Calculations on a Ga atom (neighbours O at 1.80, 1.86, 1.86 and 1.92 Å; nearest metal Ga at 2.72 Å; 2.75 Å from the defect) at an O vacancy (charge +2; the missing O was bonded to 2 Ga and 1 Zn; nearest metals Ga at 1.6 Å, Zn at 1.9 Å, Zn at 2.5 Å, Ga at 2.8 Å and Zn at 3.1 Å) in am-InGaZnO4 with r²SCAN (remark: such values missed their lab check; a learned potential made the glass; includes a lasting rearrangement of the glass) yield a ⁷¹Ga quadrupolar coupling constant C_Q of 19.2 MHz and an EFG asymmetry parameter η of 0.69.